DFT results

clean In0.25Ga0.75N(10-10), reaction NH3(g) → NH2* + H* (dissociative adsorption; NH2 goes to the Ga atom and H to the N atom) at two bonded surface atoms (bare Ga and bare N), 1.39 nm² cell
functional: r²SCAN+rVV10
remark: this method missed its lab check on barriers; one random arrangement of the alloy
activation barrier (from the adsorbed state): 0.86 eV
transition-state energy (relative to the separated reactants): -0.77 eV
reverse barrier: 1.24 eV

MoF6* + H* -> MoF5* + HF* on Mo (111)
functional: harmonic transition-state theory on r²SCAN+rVV10//rev-vdW-DF2
remark: the same calculation in rev-vdW-DF2 missed its lab check on barriers; only an estimate, as no saddle converged; further bonds break past the saddle
log10 of the forward rate constant in s⁻¹ (200 °C, per site at unit coverages): 10.9
log10 of the forward rate constant in s⁻¹ (300 °C, per site at unit coverages): 11.0
log10 of the forward rate constant in s⁻¹ (400 °C, per site at unit coverages): 11.0
log10 of the backward rate constant in s⁻¹ (300 °C, per site at unit coverages): 5.9

H_i in low-density a-InGaZnO4 (ρ = 5.53 g/cm³), charge state +1, hydroxyl group, bonds O–Zn 1.97 Å, O–Ga 2.21 Å, O–In 2.25 Å, nearest H···O contact 2.69 Å
functional: r2SCAN meta-GGA
remark: a learned potential made the glass; this method's wavenumbers just missed their lab check
harmonic O-H stretch wavenumber: 3716 cm-1
O-H bond length: 0.968 Å
Bader charge of H: 0.58 e

clean Rh(111) surface, O atom (in MoO2; bonded to Mo) of the adsorbed product of the step MoO2Cl* → MoO2* + Cl* (earlier: MoO2Cl2 dissociates at its bond to Cl), at a coverage of 1.01/nm²
functional: r²SCAN on r²SCAN+rVV10 geometries
remark: the product may have lower forms
Bader charge of O (ground state): -0.84 e
Bader charge of O (with the core hole, counting its charge): -0.61 e
adsorbate's gain of Bader electrons with the core hole (which overstates the charge transfer): 0.92

near-interface Sn_Zn plus H in an a-Al2O3/a-InGaZn4O7 stack, 0.3 Å into the a-InGaZn4O7 from interface 1
functional: HISS
remark: one site in one model; shallow levels aren't counted; its depth differs with its charge
stable charge with the Fermi level at the VBM of amorphous InGaZn4O7: 3 e
stable charge with the Fermi level at the CBM of amorphous InGaZn4O7: 1 e

Ru(0001) (clean) vs. a-Al2O3 (7.2 OH nm⁻²), initial uptake of trimethylaluminium after the inhibitor acetic acid (100 Pa; a layer with a one-molecule gap in each cell wherever it stays), precursor supplied at 10 Pa
functional: transition-state theory on rev-vdW-DF2//r²SCAN+rVV10 (no better than guessing on published processes)
remark: this method missed its lab check on sticking probabilities; first steps on ideal surfaces, not a film's selectivity; one patch of a glass that a learned potential made; the slab has a lower form; this approach missed its lab check on selectivity; uptake on Al2O3 is rough; uptake on Ru(0001) is rough
log10 of the uptake rate on Ru(0001) over that on Al2O3 (150 °C): -0.6
log10 of the uptake rate on Ru(0001) over that on Al2O3 (250 °C): -0.4
log10 of the uptake rate on Ru(0001) over that on Al2O3 (350 °C): -0.2

Cu (copper) (space group Fm-3m), freestanding 0.72-nm-thick (100)-oriented thin film, slab of 4 atomic layers, ordered F adlayer (7.8 atoms/nm²) on the top surface, 300 K, transport along [011]
functional: r2SCAN meta-GGA
remark: not checked against measurements
ballistic conductance per width: 5.81 G₀/nm
ballistic conductance per cross-sectional area: 0.629 ×10¹⁵ S/m²
ratio to the bulk's ballistic conductance per area: 0.536
ratio to the bulk's conductivity (at the same constant relaxation time): 0.370
ratio to the clean film's ballistic conductance (along the same crystal direction): 0.513

zinc-blende SiGe (space group F-43m), B on Ge's site next to interstitial H, an ordered alloy, charge 0, atom: B with 1 H at 1.35 Å and 3 Si at 2.07 Å, part of the defect
functional: HSE06 ΔSCF on r²SCAN geometries
remark: such values missed their lab check, which had only other elements; one k-point can split like atoms by about 0.3 eV
core-level B 1s binding-energy shift (relative to B on Ge's site at charge -1): 0.95 eV

amorphous In-Ga-Zn oxide (In:Ga:Zn = 2:1:1), In atom (bonded to 5 O; 2.94 Å from the defect) at interstitial H (charge -1; as H on metal; nearest metals In at 1.8 Å, Zn at 2.0 Å, In at 2.8 Å, In at 2.9 Å and Ga at 2.9 Å)
functional: HSE06 on r²SCAN geometries
remark: such values missed their lab check, which had only other elements; a learned potential made the glass; usually not the lowest form at this charge; the sign means little, as η is near 1
quadrupole coupling C_Q of ¹¹⁵In: 207 MHz

an antiparallel bilayer of ZrSe2 in AbC CbA stacking, under a vertical pressure of 8 GPa, sites lettered from the bottom, anions in capitals
functional: optB86b-vdW
remark: not checked against measurements; sensitive to the choice of valence shells
energy (enthalpy) relative to AbC AcB stacking: 345.18 meV per unit cell
interlayer spacing between the facing atomic planes: 2.994 Å

the reaction Ti(CH3)2Cp2* → Ti(CH3)Cp2* + CH3* on Si-terminated C54-TiSi2(111)
functional: harmonic transition-state theory on rev-vdW-DF2
remark: this method missed its lab check on barriers; the barrier may be too low, as DFT didn't follow the whole path
log10 of the forward rate constant in s⁻¹ (200 °C): 11.0
log10 of the forward rate constant in s⁻¹ (300 °C): 11.2
log10 of the forward rate constant in s⁻¹ (400 °C): 11.4
log10 of the backward rate constant in s⁻¹ (300 °C, per site at unit coverages): 4.5
log10 of the reaction probability per collision from the gas (300 °C): -0.7

the gas-phase reaction Ta(CF3)F4 → Ta(CF3)F3 + F
functional: r²SCAN-D4//PBE0-D3(BJ)
bond dissociation enthalpy at 298 K: 585.0 kJ/mol

amorphous oxide with a metal composition of In:Ga:Zn = 3:1:1, O atom (neighbours In at 2.11 Å (which has 5 O), In at 2.14 Å (6 O), In at 2.18 Å (6 O), In at 2.31 Å (4 O); 2.59 Å from the defect) at an O vacancy (charge 0; the missing O was bonded to 4 In; nearest metals In at 1.9 Å, In at 2.0 Å, In at 2.6 Å, In at 2.6 Å and In at 3.6 Å)
functional: r²SCAN with a full core hole
remark: such values missed their lab check; a learned potential made the glass
shift of the onset of the O K-edge absorption (relative to the same atom without the defect): -0.11 eV
shift of the centroid of the O K-edge absorption (relative to the same atom without the defect): 0.10 eV

diamond cubic Si (space group Fd-3m), Pt on Si's site next to interstitial O, charge +1, Cs symmetry, local vibrational mode: the 2nd highest of 2, mostly of atoms other than the defect's O
functional: r2SCAN meta-GGA
harmonic wavenumber: 608 cm-1
harmonic wavenumber (64-site cell, one k-point): 607 cm-1

T-phase (P4mm) BaTiO3 (001) layer between two grounded Pt (001) contacts, 16 cation planes thick, ending in TiO2 below and BaO above, fcc Pt strained to fit the film, abrupt single-domain model, polarized toward the top interface, at the interface that the polarization points away from
functional: r²SCAN+rVV10
remark: not checked against measurements
distance from the film's outermost cations to the electrode's first plane: 2.18 Å
buckling of the electrode's first plane: 0.00 Å
Bader charge of the nearer half of the electrode: 0.49 e/nm²
mean Bader charge of the film's outermost O: -1.14 e
greatest height of the film's O beyond its outermost cations: 0.07 Å

α-cristobalite SiO2(101) with a surface NH2 density of 4.9 nm⁻², reaction N-H* + ZrCl4 → N-ZrCl3* + HCl (first ligand exchange), 1.63 nm² supercell
functional: HSE06-D3(BJ)//r²SCAN+rVV10
remark: the surface is metastable, as it has a lower form
lowest unoccupied level of the slab (after the step, with any gaseous product gone, relative to vacuum): -2.28 eV

am-Ga2O3, O atom (neighbours Ga at 1.85 Å (which has 4 O), Ga at 1.95 Å (6 O), Ga at 2.00 Å (6 O)), defect-free, melt-quenched sample 2, broadened by 1 eV, energy scale aligned to the experimental peak of ZnO
functional: LAK with a full core hole on r²SCAN geometries
remark: not checked against measurements; a learned potential made the glass
peak cross-section of the O K-edge absorption (1st of 3 peaks): 1.41 Mb
peak cross-section of the O K-edge absorption (2nd of 3 peaks): 0.83 Mb
peak cross-section of the O K-edge absorption (3rd of 3 peaks): 0.81 Mb

RuO2* on Ru(10-15)
functional: rev-vdW-DF2
remark: this method missed its lab check
adsorption energy (negative if bound): -6.56 eV
formation energy (against Ru(s), H2O(g) and H2(g)): -0.53 eV

fully oxygen-covered TiN(111), with the O adatoms extending the N sublattice and a third of them carrying H, O atom (bonded to 2 O, and to Ti of the surface) of intact adsorbed O3, at a coverage of 1.08/nm²
functional: r²SCAN+rVV10
remark: an idealized termination; at best metastable, as a reacted form is lower; a bond of the surface opens
shortest bond length O-O: 1.44 Å
longest bond length O-O: 1.47 Å
bond length O-Ti (to the surface): 1.99 Å
height above the adsorbate-free surface's top heavy atom: 2.7 Å

diffusion of the Al self-interstitial along the coincidence interface of Al3Sc(111) with Si-terminated 3C-SiC(111), 4:13 supercell match, relative rotation 13.9°, with the strain (4.1% and 4.1%) applied to SiC
functional: r2SCAN meta-GGA
remark: this method missed its lab check; an idealized interface; metastable, as the host can rebuild around the defect
segregation energy from the same defect in bulk Al3Sc (negative if bound): -1.10 eV

N_O in amorphous In-Ga-Zn-O (In:Ga:Zn = 5:1:3), O site, d(O–Zn) = 1.90, 2.10 Å and d(O–In) = 2.11, 2.15 Å in the pristine structure
functional: HSE06 (relaxed in HSE06)
remark: a learned potential made the glass; not checked against measurements, and a related check on crystals missed; one site in one model
reaction energy of filling the O vacancy (negative if favourable) (from ½N2, charge +2 when empty and -1 when filled, Fermi level at the conduction band minimum): 0.76 eV

H-terminated Ge(100)-(2×1) (one H per dimer atom), band of the scissor of CH2 bonded to C and N (mixed with the antisymmetric deformation of CH3 bonded to C; 3 modes per cell) at the reacting site after the step Ge-H* + Hf(NEtMe)4 → Ge-Hf(NEtMe)3* + HNEtMe, cell area 1.3 nm²
functional: r²SCAN+rVV10
remark: the product may have lower forms
harmonic wavenumber (intensity-weighted mean): 1487 cm-1
harmonic wavenumber with D in place of H: 1081 cm-1

diffusion of subsurface N toward the Al-terminated RuAl(100) surface, N areal density 1.4 nm⁻², from the energetically preferred site 2.15–4.3 Å below the surface to that in the top 2.15 Å
functional: RPBE + harmonic transition-state theory on rescaled rev-vdW-DF2 geometries and vibrations
remark: not checked against measurements
log10 of the rate constant in s⁻¹ (200 °C): -12.0
log10 of the rate constant in s⁻¹ (300 °C): -7.6
log10 of the rate constant in s⁻¹ (400 °C): -4.5

β-Si3N4(0001) with a mixed termination of Si-H at 6.0 nm⁻² and NH at 6.0 nm⁻², reaction Si-H* + BuSH → Si-SBu* + H2 (BuSH = butanethiol), cell footprint 1.50 nm², gas pressure set to 10 Pa
functional: transition-state theory on ωB97M-V//r²SCAN+rVV10
remark: not checked against measurements
log10 of the rate constant of desorption of the gaseous product in s⁻¹ (250 °C): 12.7

*SiF3CH3 → *SiF2CH3 + *F on NiSi2(111) (Si-terminated)
functional: r²SCAN+rVV10//rev-vdW-DF2
remark: not checked against measurements
reaction energy (each species adsorbed separately): -0.51 eV

the CsCl-type IrAl(110) / about 10 Å of melt-quenched TiN / CsCl-type IrAl(110) junction, the lowest in energy of 3 small samples, listed from the bottom up, close-packed rows parallel
functional: r2SCAN meta-GGA
remark: a learned potential made the glass
net Bader charge per area of the lower IrAl: -2.0 e/nm²
net Bader charge per area of the TiN: 2.8 e/nm²
net Bader charge per area of the upper IrAl: -0.8 e/nm²

amorphous indium gallium zinc oxide (In:Ga:Zn = 3:2:1 in atomic ratio) with interstitial hydrogen, q = -1, H–In = 1.83 and 1.90 Å, nearest O at 2.40 Å from H
functional: r2SCAN meta-GGA
remark: a learned potential made the glass; this method's wavenumbers just missed their lab check
highest harmonic wavenumber of H: 1652 cm-1
Bader charge of H: -0.42 e

bulk solid NiCl2 (space group R-3m), etch reaction NiCl2(s) + PF3(g) → NiCl2(PF3)(g)
functional: ωB97M-V//r²SCAN+rVV10
remark: only r2SCAN+rVV10 has a lab check's verdict; another spin state is close in energy
overall reaction energy per atom removed: 2.17 eV

an O vacancy holding one H in amorphous Ga-Zn oxide (Ga:Zn = 1:2), mean over 7 sites with 1 Ga + 3 Zn around the site
functional: HSE06 hybrid DFT
remark: a learned potential made the glass; not checked against measurements; leaves out levels buried in the valence band; some of its traps are shallow in r2SCAN, and may ionise in a larger cell
filled Kohn-Sham defect level relative to the conduction band minimum (charge -1): -1.30 eV

surface dissociation step CH3CH(CH2)CH2* + * → CH3C(CH2)CH2* + H* on Al/Ir-terminated IrAl(110)
functional: harmonic transition-state theory on optB88-vdW//rev-vdW-DF2
remark: the same calculation in rev-vdW-DF2 missed its lab check on barriers
log10 of the forward rate constant in s⁻¹ (200 °C): 4.0
log10 of the forward rate constant in s⁻¹ (300 °C): 5.5
log10 of the forward rate constant in s⁻¹ (400 °C): 6.5
log10 of the backward rate constant in s⁻¹ (300 °C, per site at unit coverages): -0.4

second transition state in the aqueous cleavage of the Si-N bond of Si(NHSiH3)2F-NHSiH3 (a cluster model of silicon nitride) by water (helped by ethylenediamine), 3 further explicit waters, etchant at 1 mol/L, associative path; at this point: H transfer
functional: ωB97M-V/SMD//B3LYP-D4
Si-N Wiberg bond order (bond to the leaving group): 0.75
intrinsic atomic orbital charge on the central Si: 1.76 e
intrinsic atomic orbital charge on the leaving N: -1.18 e

orthorhombic (Pca2_1) Hf0.5Zr0.5O2(001) ferroelectric capacitor with W(110) electrodes at zero bias, 8 cation planes thick, ordered alloy, bcc W strained to fit the film, abrupt single-domain model, polarization counted from cubic fluorite, with Ti in place of all the outermost cations at its top interface, polarized away from the top interface, at the interface that the polarization points toward
functional: r²SCAN+rVV10
remark: not checked against measurements
distance from the film's outermost cations to the electrode's first plane: 2.56 Å
buckling of the electrode's first plane: 0.33 Å
Bader charge of the nearer half of the electrode: -0.07 e/nm²
mean Bader charge of the film's outermost O: -1.26 e
greatest height of the film's O beyond its outermost cations: 0.91 Å